Stillinger-Weber (force field) predicts that a 2D sheet of MoW2S3Se3 (-1.2% in-plane uniaxial strain perpendicular to the shortest lattice vector) has an E(ε) − E(0) of 1.523 meV per atom and a 2D uniaxial stress σ (positive in tension) of -1.372 N/m.
r2SCAN gives WMo2N3 in P63/mmc (at 7.5 GPa) a ΔV/V of -1.893 %.
PBE+D3(BJ) predicts that ordered Ge0.25Si0.75O2 in C2/m, No. 12 has a hole effective mass (harmonic mean over directions) of 1.313 m0.
PBEsol+D3 gives ordered Sn1.5Ge0.5SiN4 in Pm, No. 6 (+2% [001] uniaxial strain, lateral dimensions fixed) (remark: doubtful) a hole effective mass (harmonic mean over directions) of 2.049 m0.
PBEsol gives the strontium tin molybdenum oxide SrSnMoO6 in P312, No. 149 an ε(0) of 20.8.
HSE06 gives AlB3N4 in Amm2, No. 38 a calculated band-gap energy of 3.94 eV.
PBE predicts that the indium gallium magnesium oxide InGaMgO4 in R3m, No. 160 has a wavenumber of the lowest-lying optical phonon at the Brillouin zone centre (negative if imaginary) of 96.50 cm-1, a direction-averaged optical dielectric constant of 4.050, an orientationally averaged refractive index in the long-wavelength limit of 2.013 and an extraordinary minus ordinary refractive index of -0.051.
PBEsol gives AlMgSe2I in P2/m, No. 10 a heat of formation of -0.74 eV atom⁻¹.
PET-OMat-S (machine-learned potential) predicts that the hafnium vanadium titanium nitride HfVTiN3 in P3m1, No. 156 has a G_H of 137.2 GPa, an E_Hill of 345.3 GPa, a C11 of 390.4 GPa, a C12 of 133.0 GPa, a C13 of 171.4 GPa and a C33 of 414.3 GPa.
PBE predicts that LiMn3Fe2O8 in R3m has a magnetic moment per atom of 0.86 Bohr magnetons per atom.
PBEsol gives SiO2 in Pnma, No. 62 an energy difference ΔE relative to the anatase polymorph of 3.20 meV per atom.
PBE predicts that zircon-type ScPO4 in I4_1/amd, No. 141 (biaxially strained by +1% in the (001) plane) (remark: without LO-TO splitting) has a highest Γ-point phonon frequency of 1023 cm-1.
MACE-MPA-0 (machine-learned potential) gives Fe2Pt3Ni3 in C2/m (+2% biaxial strain in the (001) plane) an E(ε) − E(0) of 10.77 meV per atom and an average in-plane normal stress (+ tensile, − compressive) of 6.296 GPa.
PBEsol predicts that CoRhNiAl3 intermetallic in P3m1, No. 156 has a cell volume per atom of 12.2 Å3/atom.
PBE+D3(BJ) gives TaMo3S6Se2 in Pm (-2% biaxial strain in the (001) plane) an a-axis length of 5.463 Å, a unit cell dimension b of 3.155 Å, a unit-cell parameter c of 12.30 Å, a mass density of 6.417 g/cc, an average distance from each atom to its closest neighbor of 2.420 Å and a d_min(S–first shell) of 2.390 Å.
revPBE gives ZrN in P63/mmc (+1.5% biaxial strain in the (10-10) plane) a D(E) averaged from about 0.2 eV below to about 0.2 eV above E_F of 0.294 states/eV per atom.
PBEsol gives CoSi2 in P-3m1 a heat of formation of -0.29 eV atom⁻¹. In the lab, CoSi2 (Fm-3m) shows a formation enthalpy of -24.6 kcal/mol (298 K).
MACE-MPA-0+D3(BJ) (machine-learned potential) gives BaO6BrCl in Cc, No. 9 (biaxially strained by +2.4% in the (010) plane) an E(ε) − E(0) of 3.227 meV per atom and an average in-plane normal stress (+ tensile, − compressive) of 1.208 GPa.
SevenNet-l3i5+D3(BJ) (machine-learned potential) gives the magnesium tantalum niobium oxide MgTaNbO6 in P-42_1m, No. 113 a heat of formation of -2.76 eV atom⁻¹.
WC gives FeAg intermetallic in R-3m, No. 166 (biaxially strained by +0.8% in the (10-10) plane) a D(E) averaged from about 0.2 eV below to about 0.2 eV above E_F of 0.932 states/eV per atom, a mean Fermi speed of 3.812 10⁵ m/s, a spin polarisation of the electronic states near the Fermi level of -67.91 % and a maximum spin magnetic moment on a single atom of 2.903 μB.
GW (G0W0@PBEsol) predicts that lime (CaO) (biaxially strained by +2% in the (001) plane) has a calculated band-gap energy of 5.85 eV. Measurements on unstrained CaO (Fm-3m) find a band gap of 7.0 eV.
PBE+D3(BJ) gives ordered MoSe0.5Te1.5 in P3m1, No. 156 a cell volume per atom of 23.0 Å3/atom.
PBE+U predicts that V2OF5 in P3_2, No. 145 has a magnetic moment per atom of 0.38 Bohr magnetons per atom.
EAM (force field) gives Fe3Ni2 intermetallic in P4/mmm, No. 123 (biaxially strained by +0.75% in the (100) plane) an E(ε) − E(0) of 1.065 meV per atom and an average in-plane normal stress (+ tensile, − compressive) of 1.985 GPa.
PET-OMat-S (machine-learned potential) predicts that ordered In0.5Al0.5Sb in R3m, No. 160 (constrained to the GaAlSb2 lattice) has a C44 of 14.13 GPa, a Voigt-Reuss-Hill Poisson ratio ν_VRH of 0.375, a polycrystalline P-wave velocity of 4.089 km s⁻¹, an isotropic aggregate V_S of 1.829 km s⁻¹ and a θ_D from the mean sound velocity of 197.4 K.
AM05 predicts that ordered Sn0.25Ge0.25Si0.5O2 in Pmmm, No. 47 ([010] axis strained uniaxially by +1.5%) has a m_e* of 0.29 m0.
MEAM (force field) predicts that FeCo4Ni3 intermetallic in P-4m2, No. 115 (remark: without LO-TO splitting) has a highest Γ-point phonon frequency of 298 cm-1.
PBE gives a sheet of Ga2SeTe2 (on the lattice of Sb2SeTe2) (remark: doubtful) a D(E) averaged from about 0.2 eV below to about 0.2 eV above E_F of 0.679 states/eV per atom.
LDA predicts that BiSbSe2Te in P2/m, No. 10 (remark: doubtful: the gap is so narrow that the bands may be inverted) has a m_e* of 0.09 m0.
mBJ predicts that the rubidium lead oxide Rb2PbO3 in Cmc2_1, No. 36 (biaxially strained by -2% in the (001) plane) has a calculated smallest direct gap of 2.621 eV.
PBE+U gives Au4EuAs4P2 in C2/c, No. 15 an a-axis length of 8.905 Å, a unit cell dimension b of 8.651 Å, a unit-cell parameter c of 12.52 Å and a lattice parameter β (conventional cell) of 91.60 deg.
PBEsol gives the scandium bismuth iron oxide ScBiFe2O6 in R3, No. 146 (biaxially strained by +4.5% in the (0001) plane) (remark: doubtful: the run may have ended in a false, metastable or unconverged electronic or spin state) a unit-cell parameter c of 13.52 Å, a mass density of 6.447 g/cc, an average distance from each atom to its closest neighbor of 2.037 Å, a d_min(Bi–first shell) of 2.350 Å, a distance from bismuth to the furthest atom in its first coordination sphere of 2.384 Å and a lattice strain perpendicular to the (0001) planes of -0.973 %.